Relaxed structures from a DFT study of a regular Ge-Si bond near the interface of SiO2 on Ge(001)

They can include metastable forms and reference structures, such as a clean host or a free molecule. Learned potentials proposed many of the starting structures, and made any amorphous part.

A periodic cell (Ge192H8O142Si60, charge +2), relaxed in HSE06:
402
Lattice="11.3532 11.3532 0 -11.3532 11.3532 0 -0.0758 -0.4005 28.642" pbc="T T T"
O -3.231 8.025 0.013
O 7.18 8.562 0.052
O 0.172 5.685 0.252
O 5.574 10.758 0.272
O 0.196 10.943 0.251
O -5.657 11.193 0.338
O 0.032 17.08 0.35
Ge -1.278 9.955 0.641
Ge -1.388 21.213 0.698
Ge -0.946 4.409 0.808
Ge -4.353 6.905 0.792
Ge 6.75 6.993 0.848
Ge -1.089 15.818 0.857
Ge -6.794 10.025 0.998
Ge 6.694 12.318 1.001
Ge -4.556 12.409 0.986
Ge -7.653 14.948 1.023
Ge 1.344 6.729 1.083
Ge -9.352 13.144 1.095
Ge 1.991 13.34 1.14
Ge 3.716 15.077 1.06
Ge 1.227 18.113 1.134
Ge 4.113 10.123 1.351
Ge -2.824 5.467 2.087
Ge -2.905 16.988 2.104
Ge -0.08 8.42 2.175
Ge 8.437 11.062 2.193
Ge -2.779 11.205 2.184
Ge 0.052 2.694 2.265
Ge -5.666 8.326 2.305
Ge -8.443 11.26 2.344
Ge -5.805 14.029 2.317
Ge 0 14.161 2.3
Ge -0.036 19.863 2.256
Ge 2.747 5.329 2.449
Ge 5.333 8.216 2.435
Ge 5.473 13.998 2.352
Ge 2.784 16.823 2.455
Ge 2.691 11.552 2.657
Ge -1.482 6.943 3.606
Ge 9.863 12.6 3.575
Ge -1.456 12.672 3.637
Ge 7.104 15.426 3.579
Ge -4.314 15.526 3.578
Ge -1.505 18.4 3.62
Ge 6.95 9.723 3.677
Ge -4.185 9.762 3.666
Ge 1.29 9.798 3.711
Ge 4.241 18.307 3.727
Ge 1.42 21.195 3.684
Ge -7.076 12.605 3.846
Ge 1.299 4.037 3.884
Ge 4.033 6.817 3.884
Ge 1.34 15.493 3.876
Ge 4.27 12.716 4.037
Ge -2.897 14.104 5.045
Ge -0.114 5.558 5.142
Ge -2.834 8.344 5.112
Ge -5.628 11.161 5.142
Ge -0.086 11.254 5.132
Ge 8.469 14.011 5.057
Ge -5.707 16.843 5.148
Ge 5.682 16.854 5.074
Ge -0.122 16.975 5.133
Ge -2.934 19.707 5.115
Ge 2.796 19.739 5.115
Ge -0.054 22.579 5.073
Ge 2.677 8.376 5.184
Ge 5.664 11.155 5.234
Ge -8.553 14 5.219
Ge 2.756 14.118 5.317
Ge -1.513 4.109 6.524
Ge -4.279 6.93 6.514
Ge -7.12 9.78 6.532
Ge 9.868 9.803 6.499
Ge -4.269 12.652 6.524
Ge -1.51 15.51 6.521
Ge 1.35 18.349 6.545
Ge 1.284 6.955 6.606
Ge -1.47 9.791 6.551
Ge 4.163 9.757 6.579
Ge -10.011 12.603 6.569
Ge 1.335 12.623 6.604
Ge 7.085 12.629 6.569
Ge -7.136 15.444 6.587
Ge 4.251 15.53 6.603
Ge -4.324 18.29 6.555
Ge -0.065 2.71 7.941
Ge -5.718 8.345 7.931
Ge -2.907 5.518 7.975
Ge 2.777 5.534 7.967
Ge 5.603 8.343 7.966
Ge -0.091 8.39 8.029
Ge -8.571 11.182 7.957
Ge -2.885 11.224 7.959
Ge 2.758 11.198 7.995
Ge 8.486 11.204 7.972
Ge -5.712 14.027 7.986
Ge 5.637 14.048 7.987
Ge -0.087 14.091 7.951
Ge -2.909 16.888 7.986
Ge 2.783 16.934 7.976
Ge -0.077 19.75 7.97
Ge 1.359 4.106 9.383
Ge -1.511 6.946 9.42
Ge 4.193 6.942 9.391
Ge -4.333 9.791 9.352
Ge 1.345 9.803 9.432
Ge 7.021 9.783 9.358
Ge -7.16 12.604 9.382
Ge 4.195 12.619 9.388
Ge 9.889 12.649 9.36
Ge -1.478 12.657 9.36
Ge -4.314 15.465 9.405
Ge 1.365 15.478 9.374
Ge 7.043 15.47 9.413
Ge -1.489 18.313 9.399
Ge 4.212 18.331 9.383
Ge 1.352 21.16 9.396
Ge -0.069 -0.094 10.796
Ge 2.776 2.67 10.806
Ge -0.052 5.526 10.808
Ge 5.607 5.526 10.813
Ge -8.558 8.392 10.788
Ge -2.944 8.394 10.812
Ge 2.791 8.375 10.799
Ge 8.422 8.385 10.806
Ge -5.749 11.184 10.806
Ge 5.609 11.185 10.798
Ge -0.08 11.271 10.806
Ge -2.891 14.033 10.801
Ge 2.771 14.037 10.805
Ge 8.469 14.027 10.796
Ge -0.048 16.89 10.807
Ge 5.606 16.896 10.808
Ge -1.458 4.069 12.212
Ge 4.209 4.079 12.213
Ge -4.367 6.984 12.246
Ge 1.377 6.969 12.193
Ge 6.998 6.969 12.239
Ge 4.189 9.784 12.242
Ge -1.544 9.876 12.183
Ge 9.82 9.869 12.178
Ge -4.313 12.604 12.2
Ge 7.047 12.592 12.19
Ge -1.454 15.424 12.21
Ge 4.208 15.447 12.205
Ge 1.389 18.333 12.186
Ge 1.346 1.28 12.261
Ge -7.175 9.794 12.255
Ge 1.349 12.641 12.263
Ge -0.069 8.48 13.492
Ge -0.055 19.835 13.496
Ge -2.915 5.499 13.55
Ge 2.793 5.514 13.588
Ge -5.712 13.996 13.627
Ge 5.646 13.996 13.596
Ge -2.907 16.846 13.559
Ge 2.8 16.883 13.589
Ge -0.076 2.67 13.714
Ge -5.788 8.391 13.72
Ge 5.566 8.371 13.705
Ge -8.623 11.183 13.686
Ge -2.95 11.233 13.709
Ge 2.747 11.179 13.671
Ge 8.397 11.209 13.7
Ge -0.068 14.034 13.721
Ge -1.451 6.981 14.798
Ge -1.423 18.32 14.793
Ge -4.274 4.059 14.989
Ge -7.198 12.623 15.04
Ge 4.177 12.625 15.019
Ge -4.269 15.421 15.018
Ge 1.318 4.203 15.057
Ge 4.126 6.938 15.095
Ge 1.337 9.739 15.091
Ge 9.829 12.605 15.15
Ge 1.331 15.568 15.059
Ge 4.131 18.302 15.104
Ge 1.325 21.1 15.119
Ge -4.383 9.812 15.158
Ge 6.977 9.766 15.15
Ge -1.502 12.612 15.17
Ge 0.351 6.164 16.187
Ge 0.373 17.526 16.209
Ge 3.024 3.006 16.311
Ge 2.216 7.834 16.335
Ge -2.668 8.459 16.266
Ge 3.035 14.352 16.293
Ge 5.484 16.651 16.325
Ge -2.656 19.766 16.267
Ge -2.566 3.049 16.42
Ge 5.476 5.311 16.352
Ge -2.554 14.407 16.439
Ge 2.232 19.2 16.355
Ge -0.332 10.882 16.506
Ge 10.973 10.889 16.51
Ge -5.833 11.281 16.542
Ge 5.545 11.265 16.503
H -1.468 4.107 16.553
H -1.458 15.469 16.582
O -1.413 9.536 16.831
O 4.241 15.517 16.849
O -1.45 20.89 16.849
O 4.228 4.176 16.852
O 6.619 12.366 17.366
O -4.831 12.467 17.376
O -0.53 6.009 17.727
O -3.055 18.878 17.73
O -4.917 5.688 17.776
O -3.125 7.658 17.756
H 2.505 8.168 17.795
O -6.757 10.443 17.818
O 4.584 10.466 17.775
O 2.417 13.697 17.823
O -0.488 17.404 17.762
H 2.528 19.532 17.816
O 2.442 2.382 17.865
O -5.008 17.069 17.851
O 5.817 8.202 18.049
O -2.986 2.716 18.112
O -2.987 14.07 18.126
O -0.156 -0.002 18.208
O -5.693 8.081 18.15
O -0.009 11.285 18.205
Si -4.447 7.082 18.455
Si 6.935 7.096 18.458
Si 7.04 13.301 18.618
Si -4.353 13.37 18.632
O 1.226 4.521 18.791
O 1.201 15.824 18.77
Si -6.187 9.405 18.928
Si 5.142 9.41 18.87
O 5.89 14.348 19.005
O -5.433 14.479 19.041
Si 2.219 14.634 19.121
Si 2.243 3.331 19.154
Si 0.067 5.573 19.156
O -2.428 10.75 19.246
Si 0.13 16.951 19.179
O 8.878 10.512 19.372
Si 10.484 10.714 19.521
Si -0.833 10.79 19.512
O 3.583 4.075 19.629
O 3.57 15.36 19.577
O -4.914 10.006 19.687
O 3.958 8.781 19.754
O 6.272 10.051 19.811
O 0.653 6.889 19.892
O 0.825 18.235 19.883
O -0.301 20.599 19.864
O -7.291 8.97 20
O -0.475 9.282 19.972
O -4.167 12.499 19.971
O 7.285 12.451 19.961
O -1.047 4.868 20.066
O -4.093 7.006 20.052
O 7.221 7.069 20.071
Si 5.048 15.121 20.116
O -0.995 16.322 20.134
Si 7.569 10.892 20.23
Si -3.733 10.965 20.162
Si -6.293 15.185 20.182
O 1.718 2.429 20.387
O 1.708 13.757 20.376
O 5.579 16.579 20.485
O -5.765 16.62 20.644
O -0.517 11.822 20.714
O -0.561 0.359 20.755
Si 0.378 8.209 20.776
Si 0.501 19.556 20.757
O -1.851 2.605 21.211
Si -4.487 5.884 21.157
Si 3.305 8.418 21.175
O 1.777 8.912 21.169
O -1.838 14.057 21.242
Si -4.466 17.331 21.235
Si -1.831 4.215 21.301
O -3.33 4.775 21.294
O 1.852 20.272 21.292
Si -7.959 8.457 21.366
Si -1.789 15.669 21.365
O -3.279 16.256 21.362
O 3.303 6.816 21.454
O 5.012 14.334 21.531
O 3.376 18.186 21.467
O -6.354 14.322 21.55
O -3.448 10.671 21.716
O 7.816 10.63 21.801
O 1.705 15.939 21.802
Si -0.939 1.44 21.878
Si 1.618 2.918 21.928
O 1.664 4.566 21.859
Si -0.922 12.868 21.865
Si 1.632 14.297 21.902
O -0.288 19.063 22.092
O -0.306 7.727 22.172
O 4.101 9.271 22.286
Si 2.677 17.095 22.444
O 0.339 2.169 22.535
Si 2.658 5.718 22.464
O 0.349 13.588 22.543
O -7.189 9.118 22.628
O -1.071 4.598 22.684
O -4.863 6.413 22.653
O 6.56 6.556 22.735
O -1.035 16.027 22.759
O -8.518 13.837 22.883
O 2.847 13.856 22.856
Si -7.128 14.656 22.931
Si 4.226 14.691 22.899
O 3.876 4.882 23.143
Si -3.147 11.433 23.106
O 9.647 12.027 23.084
O -1.667 12.058 23.051
O 3.882 16.256 23.136
Si 8.164 11.42 23.163
O -4.166 12.66 23.346
O 7.144 12.653 23.372
O 1.771 6.597 23.498
O 4.752 11.605 23.485
O 1.768 17.956 23.464
Si 0.387 18.807 23.546
Si 0.347 7.369 23.606
O -6.489 11.53 23.567
Si 4.281 10.076 23.654
Si -6.975 10.039 23.939
O -3.039 5.334 24.136
O -6.218 14.116 24.13
O 5.131 14.164 24.107
Si -1.461 5.098 24.158
Si -4.29 6.325 24.17
Si -5.531 12.66 24.198
Si 5.745 12.683 24.157
Si -1.406 16.587 24.219
O -2.989 16.8 24.214
O 0.686 20.249 24.19
O -3.335 10.361 24.294
Si -4.263 17.753 24.271
O 0.595 8.75 24.412
O 7.949 10.39 24.395
O -0.666 6.466 24.466
O 5.436 9.327 24.489
O 2.889 10.105 24.465
O -0.64 17.982 24.471
O -3.797 7.797 24.577
O -8.388 10.21 24.685
O 7.525 7.85 24.838
O -5.801 9.427 24.891
Si -4.201 9.265 25.093
Si 6.943 9.326 25.05
Si 1.767 9.349 25.308
Si -9.693 9.508 25.301
O -1.164 4.044 25.352
O -5.213 5.725 25.386
O -1.086 15.571 25.441
O -5.211 17.078 25.43
O 5.995 12.398 25.738
O -5.201 12.392 25.767
O -3.006 13.852 26.042
O 8.27 13.739 26.115
O 2.477 8.149 26.155
O -10.557 10.549 26.197
O 2.198 19.652 26.237
O 1.128 10.348 26.414
Si -2.153 3.641 26.564
H -1.725 7.758 26.613
O 6.79 9.676 26.637
Si -2.114 15.091 26.589
O -3.71 9.353 26.651
Si -4.414 13.417 26.733
Si 6.808 13.392 26.717
Si -4.791 4.986 26.779
Si -4.783 16.327 26.819
O -3.163 4.886 26.914
O -5.291 14.789 26.879
O 6.014 14.806 26.881
O -3.156 16.301 26.984
Si -2.617 8.516 27.509
Si 3.057 8.109 27.635
O 4.672 8.267 27.629
Si -10.576 10.793 27.793
Si 2.478 19.694 27.816
O -1.372 3.233 27.909
Si 6.05 9.083 27.909
O -1.386 14.617 27.947
Si 1.396 10.694 27.953
O 5.958 5.719 28.129
O -5.334 5.791 28.08
O -9.784 12.167 28.088
O 7.027 12.645 28.126
H 3.905 3.635 28.236
O -7.374 8.812 28.153
O 2.001 12.159 28.157
O -4.056 12.783 28.159
H -1.983 19.943 28.205
H 3.973 14.994 28.254
O 2.628 9.553 28.429
O 2.15 18.255 28.433
O 2.473 6.908 28.49
O -9.861 9.478 28.472
O 10.689 10.841 28.527

A periodic cell (Ge192H8O142Si60, charge +1, net moment 1 μB), relaxed in HSE06:
402
Lattice="11.3532 11.3532 0 -11.3532 11.3532 0 -0.0758 -0.4005 28.642" pbc="T T T"
O -0.083 11.169 0.072
O 5.685 10.832 0.246
O 0.161 5.701 0.277
O -5.667 11.201 0.356
O 0.051 17.068 0.354
Ge -1.351 10.024 0.612
Ge -1.392 21.213 0.739
Ge -0.953 4.427 0.826
Ge -4.371 6.889 0.796
Ge 6.774 6.995 0.817
Ge -1.06 15.8 0.873
Ge -6.801 10.031 1.012
Ge 6.738 12.318 1.018
Ge -4.579 12.431 1.003
Ge -7.673 14.978 1.026
Ge 3.729 15.05 1.046
Ge 1.32 6.795 1.071
Ge -9.361 13.158 1.102
Ge 1.996 13.309 1.058
Ge 1.244 18.101 1.143
Ge 4.698 10.327 1.842
Ge -2.841 5.465 2.104
Ge -0.106 8.481 2.143
Ge -2.879 16.995 2.087
Ge 8.466 11.078 2.243
Ge -2.811 11.225 2.204
Ge 0.055 2.715 2.283
Ge -5.671 8.325 2.312
Ge -5.822 14.061 2.321
Ge 0.045 14.135 2.3
Ge -0.018 19.854 2.266
Ge 2.744 5.389 2.429
Ge -8.447 11.275 2.354
Ge 5.476 13.974 2.357
Ge 5.503 8.165 2.533
Ge 2.69 11.46 2.505
Ge 2.796 16.795 2.453
Ge -1.491 6.979 3.582
Ge 9.886 12.611 3.604
Ge -1.445 12.677 3.636
Ge 7.086 15.418 3.591
Ge -4.306 15.546 3.574
Ge -1.486 18.394 3.633
Ge -4.199 9.768 3.678
Ge 1.292 9.81 3.682
Ge 4.241 18.294 3.729
Ge 1.428 21.198 3.695
Ge 7.058 9.698 3.766
Ge 1.318 4.076 3.878
Ge 4.066 6.822 3.896
Ge -7.077 12.624 3.85
Ge 1.35 15.481 3.887
Ge 4.189 12.682 3.984
Ge -2.888 14.113 5.038
Ge -0.117 5.587 5.125
Ge -2.836 8.353 5.117
Ge -5.635 11.174 5.148
Ge -0.071 11.254 5.125
Ge 8.47 14.017 5.068
Ge 5.686 16.854 5.087
Ge -0.107 16.968 5.134
Ge 2.804 19.737 5.118
Ge -0.034 22.586 5.095
Ge 2.688 8.392 5.163
Ge 5.654 11.167 5.201
Ge -8.548 14.025 5.223
Ge -5.695 16.841 5.168
Ge -2.845 19.7 5.192
Ge 2.767 14.113 5.324
Ge -1.507 4.126 6.516
Ge -4.277 6.937 6.519
Ge -7.118 9.784 6.538
Ge -1.461 9.8 6.548
Ge -4.261 12.66 6.522
Ge -1.503 15.513 6.524
Ge 1.295 6.97 6.59
Ge 4.175 9.766 6.568
Ge -9.995 12.619 6.577
Ge 1.337 12.627 6.606
Ge 7.075 12.625 6.56
Ge -7.12 15.445 6.603
Ge 4.256 15.526 6.61
Ge -4.3 18.29 6.57
Ge 1.359 18.347 6.552
Ge -1.428 21.158 6.553
Ge -0.063 2.723 7.939
Ge -5.713 8.351 7.937
Ge -2.9 5.525 7.977
Ge 2.78 5.543 7.962
Ge 5.61 8.347 7.961
Ge -0.082 8.395 8.023
Ge -8.561 11.19 7.964
Ge -2.879 11.227 7.957
Ge 2.764 11.198 7.991
Ge 8.486 11.207 7.969
Ge -5.702 14.024 7.997
Ge 5.645 14.049 7.991
Ge -0.083 14.09 7.954
Ge -2.899 16.884 7.999
Ge 2.791 16.932 7.981
Ge -0.038 19.748 8.006
Ge 1.365 4.113 9.381
Ge 4.199 6.947 9.387
Ge -7.135 6.98 9.387
Ge -1.503 6.951 9.419
Ge -4.326 9.796 9.355
Ge 1.351 9.806 9.43
Ge 7.027 9.784 9.358
Ge -7.148 12.603 9.392
Ge 4.199 12.619 9.387
Ge -1.475 12.658 9.363
Ge 9.889 12.657 9.355
Ge -4.304 15.462 9.416
Ge 1.369 15.479 9.378
Ge 7.05 15.473 9.414
Ge -1.477 18.312 9.41
Ge 1.378 21.165 9.419
Ge -0.066 -0.088 10.794
Ge 2.78 2.673 10.806
Ge -0.048 5.529 10.809
Ge 5.611 5.527 10.812
Ge -8.539 8.393 10.804
Ge -2.937 8.396 10.812
Ge 2.796 8.376 10.798
Ge 8.426 8.386 10.808
Ge -5.74 11.183 10.816
Ge 5.613 11.186 10.797
Ge -0.076 11.272 10.806
Ge -2.884 14.029 10.81
Ge 2.775 14.036 10.806
Ge 8.474 14.03 10.799
Ge -0.04 16.888 10.816
Ge 5.612 16.897 10.809
Ge -1.453 4.071 12.214
Ge 4.213 4.081 12.213
Ge -4.362 6.986 12.246
Ge 1.381 6.971 12.194
Ge 7 6.969 12.241
Ge 4.193 9.784 12.243
Ge -1.539 9.879 12.185
Ge 9.825 9.87 12.177
Ge -4.306 12.603 12.209
Ge 7.05 12.593 12.19
Ge -1.448 15.422 12.218
Ge 4.212 15.448 12.204
Ge 1.397 18.334 12.191
Ge 1.348 1.283 12.26
Ge -7.161 9.793 12.269
Ge 1.351 12.641 12.266
Ge -2.912 5.5 13.55
Ge -0.066 8.481 13.494
Ge -0.051 19.836 13.497
Ge 2.795 5.513 13.588
Ge -5.709 13.996 13.629
Ge 5.647 13.996 13.594
Ge -2.905 16.845 13.561
Ge 2.806 16.882 13.594
Ge -0.074 2.668 13.716
Ge -5.778 8.388 13.729
Ge 5.567 8.37 13.707
Ge -8.621 11.183 13.687
Ge -2.945 11.231 13.716
Ge 2.748 11.177 13.673
Ge 8.4 11.207 13.699
Ge -0.064 14.032 13.728
Ge -1.451 6.982 14.797
Ge -1.419 18.32 14.793
Ge -4.273 4.058 14.987
Ge -7.196 12.621 15.04
Ge 4.178 12.625 15.018
Ge -4.268 15.42 15.02
Ge 1.321 4.199 15.056
Ge 4.124 6.938 15.097
Ge 1.339 9.737 15.096
Ge 1.335 15.567 15.064
Ge 4.135 18.3 15.111
Ge 1.328 21.1 15.123
Ge -4.376 9.808 15.166
Ge 6.981 9.764 15.15
Ge -1.501 12.611 15.178
Ge 9.83 12.602 15.151
Ge 0.347 6.155 16.183
Ge 0.374 17.524 16.211
Ge 3.025 3.001 16.311
Ge 2.211 7.828 16.34
Ge -2.663 8.456 16.274
Ge 3.039 14.35 16.298
Ge 5.488 16.649 16.329
Ge -2.654 19.763 16.267
Ge -2.569 3.044 16.418
Ge 5.474 5.309 16.351
Ge -2.558 14.405 16.446
Ge 2.233 19.199 16.358
Ge -0.33 10.881 16.511
Ge 10.973 10.886 16.513
Ge -5.835 11.274 16.542
Ge 5.545 11.262 16.498
H -1.47 4.1 16.551
H -1.462 15.465 16.594
O -1.406 9.532 16.84
O 4.226 4.174 16.852
O 4.246 15.514 16.856
O -1.447 20.885 16.852
O 6.611 12.367 17.367
O -4.833 12.458 17.381
O -0.551 5.977 17.712
O -3.049 18.868 17.729
O -4.909 5.685 17.78
O -3.12 7.658 17.766
H 2.502 8.161 17.8
O -6.761 10.434 17.816
O 4.58 10.458 17.765
O 2.418 13.694 17.828
O -5.009 17.066 17.849
O -0.489 17.397 17.763
H 2.525 19.53 17.819
O 2.444 2.368 17.863
O 5.829 8.203 18.045
O -2.995 2.719 18.111
O -2.998 14.07 18.133
O -0.161 -0.007 18.213
O -5.69 8.076 18.155
O -0.017 11.288 18.212
Si -4.443 7.078 18.462
Si 6.939 7.09 18.456
Si 7.032 13.303 18.617
Si -4.364 13.366 18.635
O 1.201 4.491 18.783
O 1.189 15.812 18.78
Si -6.192 9.398 18.929
Si 5.138 9.404 18.862
O 5.88 14.346 19.009
O -5.451 14.473 19.035
Si 0.05 5.552 19.144
Si 2.215 14.628 19.127
Si 2.233 3.316 19.151
O -2.443 10.761 19.246
Si 0.12 16.943 19.183
O 8.866 10.509 19.366
Si 10.472 10.71 19.523
Si -0.847 10.781 19.512
O 3.566 4.076 19.62
O 3.562 15.361 19.583
O 3.953 8.762 19.734
O -4.926 10.006 19.695
O 0.647 6.878 19.85
O 6.259 10.056 19.808
O -0.507 9.264 19.949
O 0.813 18.228 19.888
O -0.317 20.593 19.867
O -7.301 8.958 19.995
O -4.185 12.501 19.979
O 7.28 12.452 19.959
O -1.059 4.864 20.072
O -4.094 7.002 20.06
O 7.224 7.058 20.069
Si 5.04 15.12 20.122
O -1.009 16.318 20.137
Si 7.559 10.892 20.227
Si -3.746 10.967 20.168
Si -6.311 15.184 20.174
O 1.718 2.414 20.389
O 1.709 13.746 20.382
O 5.573 16.579 20.484
O -5.777 16.618 20.628
Si 0.36 8.19 20.741
O -0.523 11.799 20.726
O -0.575 0.354 20.757
Si 0.488 19.551 20.76
O 1.754 8.908 21.121
O -1.861 2.601 21.22
Si -4.494 5.879 21.163
Si 3.285 8.426 21.156
O -1.837 14.043 21.236
Si -4.475 17.317 21.228
Si -1.839 4.211 21.312
O -3.339 4.769 21.301
O 1.84 20.268 21.286
Si -7.971 8.451 21.362
Si -1.8 15.655 21.365
O -3.295 16.232 21.354
O 3.288 6.826 21.456
O -6.372 14.323 21.543
O 5.007 14.336 21.537
O 3.362 18.18 21.471
O -3.456 10.67 21.72
O 1.659 4.561 21.846
O 7.807 10.633 21.796
O 1.696 15.929 21.808
Si -0.951 1.433 21.884
Si 1.61 2.913 21.926
Si -0.927 12.854 21.87
Si 1.629 14.286 21.908
O -0.319 7.688 22.129
O -0.297 19.061 22.097
O 4.058 9.318 22.247
Si 2.666 17.087 22.45
O 0.331 2.162 22.534
Si 2.644 5.72 22.46
O 0.345 13.575 22.545
O -7.203 9.122 22.619
O -1.08 4.594 22.694
O -4.878 6.403 22.657
O 6.543 6.535 22.726
O -1.052 16.014 22.761
O -8.529 13.837 22.887
O 2.844 13.849 22.862
Si -7.14 14.659 22.928
Si 4.223 14.684 22.909
O 3.864 4.884 23.135
Si -3.158 11.429 23.113
O 9.638 12.013 23.088
O -1.678 12.054 23.057
O 3.872 16.25 23.141
Si 8.149 11.415 23.165
O -4.178 12.657 23.344
O 7.144 12.66 23.374
O 1.747 6.586 23.49
O 4.762 11.609 23.499
O 1.754 17.948 23.468
Si 0.332 7.377 23.579
Si 4.246 10.089 23.637
O -6.505 11.534 23.562
Si 0.373 18.799 23.553
Si -6.994 10.043 23.931
O -3.049 5.334 24.138
O -6.225 14.118 24.123
O 5.13 14.165 24.116
Si -1.468 5.112 24.164
Si -4.303 6.321 24.177
Si -5.542 12.661 24.197
Si 5.752 12.685 24.176
Si -1.425 16.576 24.221
O -3.008 16.789 24.208
O 0.674 20.237 24.203
O 0.572 8.784 24.322
O -3.357 10.36 24.3
Si -4.284 17.74 24.266
O 5.398 9.288 24.426
O 2.85 10.148 24.428
O 7.909 10.377 24.383
O -0.688 6.492 24.451
O -0.657 17.971 24.47
O -3.817 7.799 24.569
O -8.409 10.212 24.673
O 7.504 7.841 24.814
O -5.826 9.424 24.882
Si 6.893 9.308 25.022
Si -4.228 9.262 25.095
Si 1.69 9.428 25.268
Si -9.702 9.506 25.309
O -1.158 4.074 25.366
O -5.223 5.724 25.394
O -1.106 15.567 25.448
O -5.231 17.069 25.425
O -5.215 12.39 25.764
O 6.018 12.402 25.752
O -3.021 13.849 26.051
O 8.285 13.756 26.11
O 2.38 8.257 26.158
O -10.562 10.547 26.204
O 2.205 19.656 26.243
O 0.961 10.49 26.252
Si -2.149 3.66 26.575
H -1.738 7.807 26.607
O 6.702 9.658 26.593
Si -2.132 15.089 26.602
O -3.764 9.342 26.657
Si -4.431 13.414 26.736
Si 6.834 13.393 26.735
Si -4.799 4.982 26.788
Si -4.809 16.323 26.82
O -3.17 4.898 26.92
O -5.314 14.782 26.872
O 6.021 14.799 26.881
O -3.181 16.298 26.984
Si -2.655 8.521 27.516
Si 2.877 8.297 27.688
O 4.505 8.438 27.712
Si -10.585 10.788 27.803
Si 1.182 10.793 27.823
Si 2.481 19.696 27.825
O -1.372 3.253 27.921
Si 5.959 9.115 27.892
O 1.818 12.261 28.04
O -1.4 14.623 27.957
O 5.929 5.707 28.131
O -5.361 5.773 28.089
O -9.801 12.166 28.1
O 7.086 12.678 28.149
H 3.9 3.631 28.231
O -7.372 8.82 28.162
O -4.079 12.784 28.164
H 3.986 15.016 28.252
H -2.041 19.935 28.277
O 2.224 9.635 28.363
O 2.157 18.256 28.438
O 2.393 6.989 28.474
O -9.859 9.478 28.479
O 10.676 10.821 28.525
O -3.321 7.568 28.623
O 7.025 8.148 28.619
